{"formula": "gaseous Ge(NHMe)4", "case": "name: tetrakis(methylamino)germane", "xc": "r2SCAN-D4//ωB97X-D3(BJ)", "remark": "not checked against measurements", "vertical ionization potential [eV]": 7.37, "adiabatic ionization energy [eV]": 7.34}
{"formula": "amorphous mixed oxide of indium, gallium and zinc in the atomic proportions 5:1:6", "case": "Zn atom (bonded to 4 O; 3.64 Å from the defect) at an O vacancy holding one H (charge +1; as H on metal; the missing O was bonded to 1 In, 1 Ga and 1 Zn; nearest metals Ga at 1.8 Å, Zn at 2.0 Å, In at 2.5 Å, Zn at 3.3 Å and In at 3.8 Å)", "xc": "r2SCAN meta-GGA", "remark": "such values missed their lab check; a learned potential made the glass; the sign means little, as η is near 1", "C_Q(⁶⁷Zn) [MHz]": 21.1, "electric-field-gradient (EFG) asymmetry η": 0.97}
{"formula": "MoC", "sg": "P-6m2", "case": "Cu migration by the vacancy mechanism, on C's site, paired with a vacancy of C", "xc": "RPBE on r2SCAN geometries", "remark": "not checked against measurements; activation energies built on it missed their lab check", "migration energy in the (001) plane [eV]": 1.74, "upper-bound activation energy for migration in three dimensions [eV]": 4.29, "highest saddle-point energy for solute jumps, relative to the most stable solute–vacancy pair [eV]": 0.56}
{"formula": "gas-phase dissociative ionization e⁻ + SiPhCl2 → SiCl2 + Ph⁺ + 2 e⁻", "xc": "r2SCAN-D4//ωB97X-D3(BJ)", "remark": "not checked against measurements", "thermochemical threshold at 0 K [eV]": 10.79}
{"formula": "pseudomorphic Al0.25Ga0.75N on GaN(0001)", "case": "Ga atom (bonded to 1 H at 1.83 Å and 4 N at 1.97 to 2.03 Å; bonded to the added H; 6.1 Å into the GaN from the interface at the Ga face (0001) of GaN) at interstitial H (charge -1; 5.5 Å into the GaN from the interface at the Ga face (0001) of GaN) in a stack", "xc": "HSE06 ΔSCF", "remark": "atoms' shifts narrowly missed their lab check; one small model of the interface; the alloy is an ordered stand-in", "Ga 2p core-level shift relative to the mean binding energy inside defect-free GaN [eV]": -0.69}
{"formula": "gas-phase dissociative electron attachment e⁻ + SiMeCl3 → SiMeCl2⁻ + Cl", "xc": "CCSD(T)//ωB97X-D3(BJ)", "remark": "not checked against measurements", "thermochemical threshold at 0 K [eV]": 2.58}
{"formula": "gas-phase reaction [B(vinyl)3]2 → 2 B(vinyl)3", "xc": "r2SCAN-D4//PBE0-D3(BJ)", "remark": "not checked against measurements; the dimer is a loose pair", "heat of dissociation at 298 K [kJ/mol]": 16.9}
{"formula": "OH-terminated amorphous SiO2 (4.1 OH nm⁻²)", "case": "reaction O-H* + Ru(dmbd)(CO)3 → O-Ru(CO)3(dmbd·H)* (Ru(dmbd)(CO)3 = tricarbonyl(2,3-dimethylbutadiene)ruthenium) at a full inhibitor layer of trimethoxy(propyl)silane (bound by Si(nPr)(OMe)3 + H* → SiC5H13O2* + CH4O; 2.8 per nm²), less one molecule per cell,, cell footprint 1.45 nm²", "xc": "r2SCAN+rVV10", "remark": "not checked against measurements; an unconfirmed saddle; one patch of a glass that a learned potential made; the slab has a lower form", "saddle-point energy relative to the isolated reactants [eV]": 1.13, "activation energy from the adsorbed state [eV]": 2.03}
{"formula": "a-InGaZnO4 cooled at a rate of 3 × 10¹² K/s", "case": "O atom (neighbours Ga at 1.84 Å (which has 4 O), Ga at 1.85 Å (4 O), Zn at 2.06 Å (5 O); H at 2.27 Å; 2.27 Å from the defect) at an O vacancy holding one H (charge -1; as H on metal; the missing O was bonded to 3 In; nearest metals In at 1.9 Å, In at 1.9 Å, In at 2.0 Å, Zn at 2.9 Å and Ga at 3.5 Å)", "xc": "r2SCAN meta-GGA", "remark": "such values missed their lab check; a learned potential made the glass; metals trap two of the electrons, and in HSE06 such forms are almost never as stable as charge +1; includes a lasting rearrangement of the glass", "nuclear quadrupole coupling constant C_Q of ¹⁷O [MHz]": -3.64, "electric-field-gradient (EFG) asymmetry η": 0.75}
{"formula": "Si(110) surface with all other sites capped by H", "case": "band of the bend of SiH bonded to Si (one mode per cell) at the reacting site after the step Si2H5* → SiH* + SiH4(g) (at two bonded surface atoms (Si-Si2H5 and Si-H)), cell covering 1.3 square nanometres", "xc": "r2SCAN+rVV10", "remark": "the product may have lower forms", "wave number (harmonic) [cm⁻¹]": 556, "harmonic wavenumber with deuterium substituted for hydrogen [cm⁻¹]": 425}
{"formula": "reaction Ru(C6H6)(chd)(g) + 1/3 O3(g) → Ru(s) + 2 C6H6(g) + H2O(g)", "case": "chd: 1,3-cyclohexadiene", "xc": "RPBE//rev-vdW-DF2", "remark": "this method missed its lab check, putting depositions too far uphill", "electronic contribution to the reaction energy [eV]": -4.19, "ΔG at 200 °C with each gas at 1 bar [eV]": -5.40, "ΔG at 300 °C with each gas at 1 bar [eV]": -5.64, "ΔG at 400 °C with each gas at 1 bar [eV]": -5.88}
{"formula": "4H-silicon carbide", "case": "Sc_C, 4H phase, off-center Sc_C(h) in the +1 charge state, akin to a vacancy-interstitial complex, without electron-phonon scattering, orientationally averaged", "xc": "PBEsol (partly with r2SCAN force constants) + T-matrix and Boltzmann transport", "remark": "the same calculation in r2SCAN missed its lab check on dopants that give free carriers; the defect's scattering is probably a little low; from a small supercell, whose images affect the defect strongly", "critical defect density n_c for a 10% loss of lattice thermal conductivity (LTC) at 300 K [per cm³]": 2.9e+18, "critical defect density n_c for a 50% loss of lattice thermal conductivity (LTC) at 300 K [per cm³]": 4.7e+19}